Simulation summary

1. monoclinic SrSb2B4O12 in C2/c, #15: r2SCAN elastic constant (C11) 149 GPa, elastic constant (C12) 69.3 GPa, elastic constant (C13) 66.3 GPa, elastic constant (C22) 178 GPa, elastic constant (C23) 57.4 GPa, elastic constant (C33) 95.2 GPa
2. monoclinic Rb2PuO2Br4 in C2/m, #12: r2SCAN+U quadrupole coupling size (O) 1.47 MHz, highest NQR line (O) 0.441 MHz, field gradient Vzz (Br) 11.9 ×10²¹ V/m², field gradient's asymmetry (Br) 0.85, quadrupole coupling size (Br) 88.9 MHz, highest NQR line (Br) 49.5 MHz